BeGeAs2 (R3m), (11-20) surface, 3.9 Å film | DFT (PBE) | γ_surf 0.55 J/m2
α-vanadium pentoxide (Pmmn), (010) face, 17.5 Å slab | DFT (PBE) (remark: doubtful: it includes the strain energy of another functional's geometry) | γ_surf 0.45 J/m2
Ag2PdO2 (Immm), (010) face, 4.6 Å slab | MACE-MPA-0 (machine-learned potential) | γ_surf 0.64 J/m2
CdPdO2 (Pmna), (110) face, 3.5 Å slab | MACE-MPA-0 (machine-learned potential) | γ_surf 0.87 J/m2
zirconium nitride (P63/mmc), (10-10) face, 5.5 Å slab | DFT (PBE) | γ_surf 1.94 J/m2
double perovskite strontium nickel tungstate (I4/m), (100) face, 5.6 Å slab | DFT (PBE) (remark: not the ground state) | γ_surf 0.79 J/m2
WSiC2 (P3m1), (11-20) face, 6.2 Å slab | PET-OMat-S (machine-learned potential) | γ_surf 2.00 J/m2
ordered Zr0.5Ti0.5O2 (Pmma), (100) face, 7.8 Å slab | rigid-ion Morse (force field) | γ_surf 1.69 J/m2
cubic cadmium selenide (F-43m), (110) face, 8.6 Å slab | DFT (PBE) (remark: doubtful: it includes the strain energy of another functional's geometry) | γ_surf 0.26 J/m2
magnesium titanate (C2/m), (001) face, 17.8 Å slab | DFT-LDA (remark: doubtful: it includes the strain energy of another functional's geometry) | γ_surf 0.94 J/m2
SrLaGe4 (P6/mmm), (11-20) face, 4.4 Å slab | PET-OMat-S (machine-learned potential) | γ_surf 0.57 J/m2
zincblende gallium arsenide, (110) face, 12.2 Å slab | DFT (PBE) | γ_surf 0.57 J/m2 [experiment: surface energy = 0.86 J/m² (zinc-blende, (110) face)]
PtNi2 (I4/mmm), (100) face, 5.3 Å slab | MEAM (force field) | γ_surf 1.70 J/m2
lautite (CuAsS), (100) face, 16.9 Å slab | r2SCAN meta-GGA | γ_surf 0.46 J/m2
platinum tetrafluoride (Fdd2), (010) face, 9.6 Å slab | DFT (PBE) | γ_surf 0.82 J/m2
ordered Ga0.5Al0.5Sb (R3m), (11-20) face, 8.8 Å slab | MACE-MPA-0+D3(BJ) (machine-learned potential) | γ_surf 0.69 J/m2
B1 lead selenide, (001) face, 6.2 Å slab | optB88-vdW | γ_surf 0.29 J/m2
ditungsten carbide (Pbcn), (001) face, 5.2 Å slab | DFT (PBE) (remark: doubtful: it includes the strain energy of another functional's geometry) | γ_surf 3.12 J/m2
NiFe (C2/m), (100) face, 12.3 Å slab | EAM (force field) | γ_surf 1.55 J/m2
chromium (Im-3m), (001) face, 12.7 Å slab | DFT-LDA (remark: doubtful: it includes the strain energy of another functional's geometry) | γ_surf 4.13 J/m2 [experiment: Cr (bcc, Im-3m): mean surface energy = 2.32 J/m² (best value, extrapolated to 0 K)]
MnFeNi2 (I-4m2), (100) face, 3.6 Å slab | DFT-LDA (remark: doubtful: it includes the strain energy of another functional's geometry) | γ_surf 2.51 J/m2
Ni3Sn4 (C2/m), (001) face, 5.0 Å slab | MACE-MPA-0 (machine-learned potential) | γ_surf 0.80 J/m2
Ti2CN (R-3m), (10-10) face, 5.2 Å slab | DFT (PBEsol) | γ_surf 3.88 J/m2
hafnium nitride (P63/mmc), (10-10) face, 10.8 Å slab | BLYP (remark: doubtful: it includes the strain energy of another functional's geometry) | γ_surf 1.51 J/m2
GeSi2C2Sn (P3m1), (11-20) surface, 5.3 Å film | DFT (PBE) | γ_surf 0.91 J/m2
SnGe2SeTe2 (P3m1), (11-20) face, 6.3 Å slab | LAK (remark: doubtful: it includes the strain energy of another functional's geometry) | γ_surf 0.31 J/m2
YTaSi2 (Pmc21), (010) face, 15.9 Å slab | MACE-MPA-0 (machine-learned potential) | γ_surf 1.59 J/m2
TaMoN2 (P-3m1), (10-10) face, 9.9 Å slab | DFT (PBE) (remark: doubtful: it includes the strain energy of another functional's geometry) | γ_surf 2.02 J/m2
CdZn2O3 (Imm2), (010) surface, 20.4 Å film | revPBE (remark: doubtful: it includes the strain energy of another functional's geometry) | γ_surf 0.69 J/m2
Fe2PtPd (Pmmm), (110) face, 8.7 Å slab | DFT (PBE) (remark: doubtful: it includes the strain energy of another functional's geometry) | γ_surf 1.68 J/m2
Cu2Al3 (P-3m1), (10-10) face, 14.4 Å slab | EAM (force field) | γ_surf 1.33 J/m2
hexagonal lanthanum oxysulfide, (10-11) face, 6.2 Å slab | SevenNet-l3i5+D3(BJ) (machine-learned potential) | γ_surf 0.77 J/m2